Calculated properties

1. unmodified niobium (110), ordered monolayer of the carboxylic acid C11H5F17O2 (R-COOH → RCOO* + ½ H2, R = 1H,1H,2H,2H-perfluorodecyl), grafting density 2.61 molecules/nm², 1 per simulation cell: rev-vdW-DF2 (remark: this kind of calculation missed its lab check; a carboxylate has bent over, and binds through its carbon too) monolayer thickness (from the uncoated surface's top atom to the molecules', not counting H) 11.9 Å
2. In-Zn-O in the amorphous phase (In:Zn at. ratio 5:1), O atom (bonded to 4 In; 2.85 Å from the defect) at interstitial H (charge +1; as a hydroxyl; nearest metals In at 2.6 Å, In at 2.6 Å, In at 2.6 Å, In at 2.8 Å and Zn at 2.8 Å): HSE06 on r²SCAN geometries (remark: such values missed their lab check; a learned potential made the glass; includes a lasting rearrangement of the glass) quadrupole coupling C_Q of ¹⁷O -2.64 MHz
3. V_Si near the interface in SiO₂/4H-SiC model 4, with SiO₂ on both polar faces, 6.4 Å from the SiO₂/4H-SiC(0001̄) interface (C face, interface 2), on the SiC side, site bonded to 4 C: hybrid DFT (HSE06) (remark: one site in one model; shallow levels aren't counted; the defect moves or rebonds away from this site; a broken-symmetry spin state) stable charge with the Fermi level at the VBM of 4H-SiC 2 e, stable charge with the Fermi level at the CBM of 4H-SiC -3 e
4. sapphire (aluminium oxide), Ga-C pair (Ga_{Al}–C_{Al}), charge +3, spin 1, about C1 symmetry, nucleus: C with 3 O at 1.29 to 1.30 Å, part of the defect, 2.85 Å from the atom with the most spin: hybrid DFT (HSE06) isotropic ¹³C hyperfine coupling a -0.07 MHz, axial ¹³C hyperfine coupling b (A∥ = a + 2b) 0.54 MHz, net spin on the atom (in its Voronoi cell) 0.001 electrons, net p spin on the atom (in its PAW sphere) 0.001 electrons
5. the reactant complex of the gas-phase oxidative addition IrCl3 + CH3CH2I → Ir(C2H5)Cl3I, triplet: ωB97X-D3(BJ) C-I distance (bond that the reaction breaks) 2.13 Å, C-I Mayer bond order (bond that the reaction breaks) 0.99, Ir-C distance (bond that the reaction forms) 3.78 Å, Ir-C Mayer bond order (bond that the reaction forms) 0.00, Ir-I distance (bond that the reaction forms) 2.59 Å, Ir-I Mayer bond order (bond that the reaction forms) 0.65
6. non-crystalline In–Ga–Zn oxide with [In]:[Ga]:[Zn] = 5:1:6, Zn atom (bonded to 4 O; to 5 O without the defect; 2.55 Å from the defect) at an O vacancy (charge +2; the missing O was bonded to 2 In and 2 Zn; nearest metals Zn at 2.2 Å, In at 2.2 Å, Zn at 2.6 Å, In at 2.6 Å and Ga at 3.3 Å): LAK on r²SCAN geometries (remark: such values missed their lab check; a learned potential made the glass) quadrupole coupling C_Q of ⁶⁷Zn 13.6 MHz
7. HfSiO4 (space group I41/amd), P on Si's site next to Y on Hf's site, charge +1, spin 1/2, about Cs symmetry, nucleus: O with 1 Si at 1.69 Å, 1 Hf at 2.25 Å and 1 Y at 2.48 Å, with the most spin: r²SCAN on HSE06 geometries (remark: in a test radical the isotropic part was over 25% off the all-electron value) isotropic ¹⁷O hyperfine coupling a -50.9 MHz, axial ¹⁷O hyperfine coupling b (A∥ = a + 2b) -66.9 MHz
8. reaction of adsorbed HI with adsorbed F to give adsorbed HF and adsorbed I on Ir(111) pre-covered with 13.6 F atoms per nm², supercell area of 1.03 nm²: harmonic transition-state theory on RPBE//rev-vdW-DF2 (remark: an adsorbed state may be short-lived; the path may rise further; only an estimate, as no saddle converged; may be too fast, as any rise to the separated fragments isn't counted) log10 of the forward rate constant in s⁻¹ (200 °C, per site at unit coverages) 12.6, log10 of the forward rate constant in s⁻¹ (300 °C, per site at unit coverages) 12.6, log10 of the forward rate constant in s⁻¹ (400 °C, per site at unit coverages) 12.6
9. the reaction SiBrCl* → SiBr* + Cl* on Mo/Si-terminated tetragonal MoSi2(110): optB88-vdW//rev-vdW-DF2 (remark: the same calculation in rev-vdW-DF2 missed its lab check; the saddle is mainly another motion than the bond's breaking) activation barrier from the adsorbed reactant 0.20 eV
10. amorphous In-Ga oxide (In:Ga = 1:2), In atom (neighbours O at 2.19, 2.21, 2.22, 2.24, 2.26 and 2.45 Å; nearest metal Ga at 3.10 Å; 7.64 Å from the defect) at an O vacancy holding one H (charge 0; as H on metal; the missing O was bonded to 4 In; nearest metals In at 2.0 Å, In at 2.3 Å, In at 2.4 Å, Ga at 3.4 Å and Ga at 3.6 Å): LAK on r²SCAN geometries (remark: not checked against measurements; a learned potential made the glass; it may ionize in a larger cell; the isotropic part lacks core polarization; this form is never the stable one in HSE06) isotropic ¹¹⁵In hyperfine coupling 234 MHz, principal ¹¹⁵In hyperfine value (smallest in size) 233 MHz, principal ¹¹⁵In hyperfine value (middle in size) 234 MHz, principal ¹¹⁵In hyperfine value (largest in size) 235 MHz
11. gas-phase dissociative ionization e⁻ + Ni(allyl)(hfac) → Ni(hfac)⁺ + allyl + 2 e⁻, hfac: hexafluoroacetylacetonato: PBE0-D3(BJ)//ωB97X-D3(BJ) (remark: not checked against measurements) thermochemical threshold energy at 0 K 10.63 eV
12. bare Al(111), ordered monolayer of the amine C12H27N (R-NH2 → RNH2*, R = dodecyl), 3.63 molecules per nm², 1 per cell: optB88-vdW on rev-vdW-DF2 geometries (remark: this kind of calculation missed its lab check; such changes were mostly too negative; noisy by about 0.05 eV; a thicker slab binds a little more weakly) change in work function on coating -2.37 eV
13. one Si atom on free-standing pristine monolayer h-BN: r²SCAN+rVV10 (remark: r2SCAN+rVV10 missed the one such barrier measured; bonds of the sheet break open) energy relative to the free atom (at the transition state for passing through) 4.72 eV
14. bare θ-TaN(0001), ending in Ta, ordered monolayer of the amine C10H6F17N (R-NH2 → RNH2*, R = 1H,1H,2H,2H-perfluorodecyl), grafting density 2.69 molecules/nm², 1 per simulation cell: rev-vdW-DF2 (remark: this kind of calculation missed its lab check; such tilts were far too large) tilt of the tails from the surface normal 50 degrees
15. GaAl₇N₈ (space group No. 8), Gd replacing Ga (Gd_{Ga}), atomically ordered alloy: DFT (r2SCAN) unpaired electrons outside 4f shells (charge +1) 1, unpaired electrons outside 4f shells (charge 0) 0.0
16. a Si vacancy with added 2 H near the interface of HfO2 on Si(001), 3.1 Å into the Si from interface 1, the upper (001) face of Si against HfO2: hybrid DFT (HSE06) (remark: one site in one model; this method missed its lab check) isotropic Si-29 hyperfine coupling of the atom with the most spin (charge state -1) -412.4 MHz
17. zinc blende SiGe, Au replacing Si (Au_{Si}), an ordered alloy, charge +1, spin 1, about C1 symmetry, nucleus: Ge with 3 Si at 2.39 to 2.40 Å and 1 Au at 2.50 Å, 2.5 Å from the atom with the most spin: hybrid DFT (HSE06) (remark: the ground state is unsure; the isotropic part lacks core polarization) principal ⁷³Ge hyperfine value (smallest in size) -12.3 MHz, principal ⁷³Ge hyperfine value (middle in size) -12.9 MHz, principal ⁷³Ge hyperfine value (largest in size) -33.8 MHz
18. clean β-Si₃N₄(0001) surface, band of the torsion of CH3 bonded to N (mixed with the skeletal bend at Si bonded to three C and N; one mode per cell) at the reacting site after the step SiMe3(NMe2) → SiMe3* + NMe2*, 1.5 nm² surface cell: r²SCAN+rVV10 (remark: the product may have lower forms; less sure, as it couples to atoms that were held) share of the named motion in the band 40 %
19. a free-standing (110) film of 8 cation layers cut from monoclinic (P21/c) Hf0.5Zr0.5O2, Hf and Zr in alternate planes, with 3 × (O added as a peroxide) on each face per 38 Å² cell: r²SCAN+rVV10 (remark: not checked against measurements) mean bond length of peroxide O bound to 3 cations (at the face with the higher vacuum level) 2.23 Å, mean Bader charge of peroxide O bound to 3 cations (at the face with the higher vacuum level) -0.74 e
20. amorphous SiO₂ surface with 4.1 OH nm⁻², etch step (*O)3Si(OH) + HF(g) + NH3(g) → (*O)2SiF(OH) + *OH + NH3(g) (HF breaking the Si-O back bond, with NH3 as the proton's relay), starting geometry around one Si atom: Si-O bonds of 1.59, 1.61, 1.64 and 1.65 Å, in a cell of 1.45 nm²: transition-state theory on ωB97M-V//r²SCAN+rVV10 (remark: r2SCAN+rVV10 missed its lab check on barriers; one patch of a glass that a learned potential made; one site of one small amorphous model; the surface is metastable, as it has a lower form) log10 of the rate constant of crossing the barrier in s⁻¹ (from the adsorbed state, 25 °C) -0.7, log10 of the rate constant of crossing the barrier in s⁻¹ (from the adsorbed state, 250 °C) 4.9, log10 of the rate constant of crossing the barrier in s⁻¹ (from the adsorbed state, 600 °C) 7.9
21. Ag (space group Fm-3m), in shear on (111) along [1-10], other stresses relaxed: DFT-PBEsol true shear stress (at 1.4% shear strain) 0.32 GPa, true shear stress (at 3.5% shear strain) 0.78 GPa, true shear stress (at 7% shear strain) 1.40 GPa, true shear stress (at 10.5% shear strain) 1.75 GPa, true shear stress (at 12.2% shear strain) 1.79 GPa, true shear stress (at 14% shear strain) 1.78 GPa
22. single substitutional Ir impurity in the surface plane of Pt(111): BEEF-vdW on rescaled rev-vdW-DF2 geometries (remark: the same calculation in rev-vdW-DF2 missed its lab check on pure metals) substitution energy (Ir taken from solid Ir, Pt returned to solid Pt) 0.66 eV, segregation energy (from the like site 4.6 Å deep, negative if this site is favored) 0.42 eV
23. SiO2 on Si(110), Si dangling bond (backed by three Si, a centre of the Pb family) near the interface, 0.9 Å into the Si from interface 1, total charge 0, reaction: Si• + H2S → Si-SH + H: RPBE (remark: one path at one site in one model; the bonds that change differ from those named; the released atom ends up bonded, not free; not checked against measurements) energy of the transition state relative to the neutral dangling bond alone and H2S in the gas 1.69 eV
24. antiparallel heterobilayer of MgBr₂ (top) and SnSe₂ (bottom) at the halfway point of the slide from AbC AcB to AbC BaC, site letters run upward, cations lowercase and anions uppercase, layers constrained to equal in-plane lattice constants: rev-vdW-DF2 (remark: not checked against measurements) electrostatic potential step (vacuum above minus below) 128.9 mV
25. 4H-SiC (space group P63mc), N on C's site next to interstitial N, 4H polytype, charge +1, Cs symmetry, local vibrational mode: the 3rd highest of 5, mostly of atoms other than the defect's N and N: HSE06 at r²SCAN's lattice harmonic wavenumber 1037 cm-1
26. Ru(0001) (clean surface), surface Ru atom (bonded to 9 Ru, and to O and C of the adsorbate; level with the adsorbate-free surface's top heavy atom; one of 2 alike) beside intact adsorbed Co(CO)3(NO), 0.99 nm⁻² coverage: r²SCAN+rVV10 (remark: partly dissociated, with a bond stretched by over 18%) shortest bond length Ru-Ru 2.57 Å, longest bond length Ru-Ru 2.74 Å, bond length Ru-O (to the adsorbate) 2.30 Å, bond length Ru-C (to the adsorbate) 2.43 Å
27. gas-phase silylation TaH3Cp2 + Si2H6 → TaH2(SiH3)Cp2 + SiH4: transition-state theory with Eckart tunneling on ωB97M-V//ωB97X-D3(BJ) (remark: not checked against measurements) log10 of the reaction probability per collision (100 °C, high-pressure limit) -31.4, log10 of the reaction probability per collision (200 °C, high-pressure limit) -25.9, log10 of the reaction probability per collision (300 °C, high-pressure limit) -22.3, log10 of the reaction probability per collision (400 °C, high-pressure limit) -19.8
28. zinc blende gallium monophosphide, interstitial Au (Auᵢ) diffusion, path: the lowest for long-range travel, charge -1: hybrid DFT (HSE06) (remark: not checked against measurements) migration barrier 1.21 eV
29. Ge(111) with every top Ge atom bearing a single H, etch step (*Ge)3Ge(OCH3) + HCl(g) → (*Ge)2GeCl(OCH3) + *GeH (HCl breaking the Ge-Ge back bond), 1.25 nm² supercell: r²SCAN+rVV10 (remark: not checked against measurements) adsorption energy before reaction (negative if bound) -0.45 eV, reaction energy (from the separated reactants to the product) 0.16 eV
30. amorphous HfO₂ surface at a coverage of 6.7 OH per nm², Si atom (bonded to C and 3 Cl, and to O of the surface) of intact adsorbed SiMeCl3, 0.84 nm⁻² coverage: r²SCAN ΔSCF on r²SCAN+rVV10 geometries (remark: its lab check passed, but had no case like this; one small patch, and a learned potential made the glass; at best metastable, as a reacted form is lower; a bond of the surface opens) core-level Si 2p3/2 binding energy (from the vacuum level of the adsorbate-free surface, calibrated to one measured line) 107.19 eV
31. second transition state in the aqueous cleavage of the Si-N bond of Si(CH3)2(NH2)-NHSiH3 (a cluster model of SiCN) by F⁻ with NH4⁺, 3 further explicit waters, etchant at 1 mol/L, its parts already together, associative path; at this point: Si-N breaks: ωB97M-V/SMD//B3LYP-D4 Si-N Wiberg bond order (bond to the leaving group) 0.19, intrinsic atomic orbital charge on the central Si 1.66 e, intrinsic atomic orbital charge on the leaving N -0.99 e
32. initially clean Cu(111) with 6.1 F atoms added per nm², recoil ejection of Cu from the surface, Cu pushed directly away from the surface along its normal, 9 Cu-Cu and 1 Cu-F bonds holding it, 1.44 Å beneath the uppermost atom, 0.66 nm² cell at 0 K: r²SCAN molecular dynamics (remark: this method missed its lab check on differences between elements' cohesive energies; may be off, as the trajectory didn't conserve energy well; it probably has to squeeze past another atom) threshold recoil energy 5.59 eV, ratio of the threshold recoil energy to the frozen-atom removal energy 1.24